crystal, method, remark, result
the Os-rich antiphase boundary on (1 0 0) with displacement vector 1/2[1 -1 1] in CsCl-type OsAl, r²SCAN, -, excess volume per area (against the perfect crystal with as many atoms) 0.21 Å; d_min(Al-Al) 2.91 Å; minimum Al-Os internuclear distance 2.54 Å; d_min(Os-Os) 2.65 Å
(-9 16 -7)/(-1 1 0) asymmetric tilt boundary of fcc copper with a 25.9° rotation around the common [111] axis, r²SCAN, -, "excess volume per area, ΔV/A 0.27 Å; d_min(Cu-Cu) 2.27 Å"
asymmetric (2 -3 5)/(-1 0 -1) GB with 104° misorientation in MnP-type NiSi, r²SCAN, may depend on the cell's size, "excess volume per area, ΔV/A 0.20 Å; d_min(Si-Si) 2.36 Å; minimum Si-Ni internuclear distance 2.20 Å; d_min(Ni-Ni) 2.42 Å"
asymmetric 53° grain boundary (12 -10 -2 3)/(-4 -6 10 13) in hcp Ru, r²SCAN, -, "excess volume per area, ΔV/A 0.25 Å; d_min(Ru-Ru) 2.32 Å"
asymmetric 45.0° grain boundary (4 -4 1)/(-1 -14 10) (Σ99) in fcc Rh, r²SCAN, -, "excess volume per area, ΔV/A 0.31 Å; d_min(Rh-Rh) 2.42 Å"